Simulation summary

Calculations on the In0.3125Ga0.6875As0.25Sb0.75–In0.0625Ga0.9375As0.0625Sb0.9375 heterointerface on GaSb(001) with HSE06 + spin-orbit coupling yield an electron barrier from the first layer into the second of 0.197 eV, a hole barrier from the first layer into the second of -0.0598 eV, a calculated first layer's gap of 0.313 eV and a calculated second layer's gap of 0.451 eV.
With HSE06 + spin-orbit coupling, we obtain for GaN/In0.25Al0.125Ga0.625N on GaN(0001) an electron barrier from the first layer into the second of -0.527 eV, a calculated first layer's gap of 3.22 eV and a calculated second layer's gap of 2.45 eV.
Calculations on β-In0.25Ga1.75O3/β-Al0.5In0.25Ga1.25O3 on β-In0.25Ga1.75O3(−201) with a dielectric-dependent hybrid + spin-orbit coupling yield an electron barrier from the first layer into the second of 0.317 eV, a calculated first layer's gap of 4.76 eV and a calculated second layer's gap of 5.01 eV.
With HSE06 + spin-orbit coupling, we obtain for AlP/AlAs on GaAs(001) an electron barrier from the first layer into the second of 0.427 eV, a hole barrier from the first layer into the second of -0.342 eV, a calculated first layer's gap of 1.89 eV and a calculated second layer's gap of 1.97 eV.
With HSE06 + spin-orbit coupling, we obtain for the Hg0.125Zn0.875S0.125Se0.875–ZnS0.125Se0.875 heterointerface on GaAs(001) an electron barrier from the first layer into the second of 0.317 eV, a hole barrier from the first layer into the second of 0.118 eV, a calculated first layer's gap of 1.93 eV and a calculated second layer's gap of 2.36 eV.
Calculations on the Ca0.5Pb0.5HfO3–PbSnO3 heterointerface on Ba0.5Pb0.5HfO3(001) with a dielectric-dependent hybrid + spin-orbit coupling (remark: this method failed a lab check: barrier for electrons) yield an electron barrier from the first layer into the second of -1.93 eV.
Calculations on GaAs0.25P0.75/In0.0625Al0.9375P on In0.1875Ga0.8125P(001) with HSE06 + spin-orbit coupling yield an electron barrier from the first layer into the second of -0.538 eV, a hole barrier from the first layer into the second of 0.694 eV, a calculated first layer's gap of 2.02 eV and a calculated second layer's gap of 2.18 eV.
Calculations on the In0.1875Ga0.8125Sb–In0.125Al0.875Sb heterointerface on InAs0.875Sb0.125(001) with HSE06 + spin-orbit coupling yield an electron barrier from the first layer into the second of 0.606 eV, a hole barrier from the first layer into the second of 0.392 eV, a calculated first layer's gap of 0.404 eV and a calculated second layer's gap of 1.40 eV.
Calculations on β-Al1.5In0.5O3/β-AlIn0.5Ga0.5O3 on β-Ga2O3(010) with a dielectric-dependent hybrid + spin-orbit coupling yield an electron barrier from the first layer into the second of -0.765 eV, a calculated first layer's gap of 6.08 eV and a calculated second layer's gap of 5.14 eV.
Calculations on the In0.0625Ga0.9375Sb–In0.25Ga0.75Sb heterointerface on GaSb(001) with HSE06 + spin-orbit coupling yield an electron barrier from the first layer into the second of -0.0422 eV, a hole barrier from the first layer into the second of -0.0575 eV, a calculated first layer's gap of 0.499 eV and a calculated second layer's gap of 0.400 eV.
With HSE06 + spin-orbit coupling, we obtain for the AlP–GaP heterointerface on GaAs0.5P0.5(110) an electron barrier from the first layer into the second of 0.543 eV, a hole barrier from the first layer into the second of -0.607 eV, a calculated first layer's gap of 2.17 eV and a calculated second layer's gap of 2.10 eV. In the lab, the interface of AlP with GaP (zincblende) shows a valence band offset of 0.55 eV (GaP's edge is the higher).
With a dielectric-dependent hybrid + spin-orbit coupling, we obtain for β-AlIn0.25Ga0.75O3/β-Al1.5In0.5O3 on β-Ga2O3(010) an electron barrier from the first layer into the second of 0.186 eV, a calculated first layer's gap of 5.73 eV and a calculated second layer's gap of 6.08 eV.
With HSE06 + spin-orbit coupling, we obtain for the Zn0.3125Cd0.6875Se–Cd0.4375Mg0.5625S0.375Se0.625 heterointerface on InP(001) an electron barrier from the first layer into the second of 0.491 eV, a hole barrier from the first layer into the second of 0.612 eV, a calculated first layer's gap of 1.56 eV and a calculated second layer's gap of 2.66 eV.
Calculations on the In0.8125Ga0.1875As–In0.9375Al0.0625P0.625Sb0.375 heterointerface on GaAs0.125Sb0.875(001) with HSE06 + spin-orbit coupling yield an electron barrier from the first layer into the second of 0.506 eV, a hole barrier from the first layer into the second of -0.179 eV, a calculated first layer's gap of 0.321 eV and a calculated second layer's gap of 0.648 eV.
Calculations on the InAs–AlAs0.25Sb0.75 heterointerface on InP(001) with HSE06 + spin-orbit coupling yield an electron barrier from the first layer into the second of 1.05 eV, a hole barrier from the first layer into the second of -0.109 eV, a calculated first layer's gap of 0.319 eV and a calculated second layer's gap of 1.26 eV.
Calculations on AlSb/In0.1875Al0.25Ga0.5625Sb on GaSb(110) with HSE06 + spin-orbit coupling yield an electron barrier from the first layer into the second of -0.223 eV, a hole barrier from the first layer into the second of -0.400 eV, a calculated first layer's gap of 1.43 eV and a calculated second layer's gap of 0.810 eV.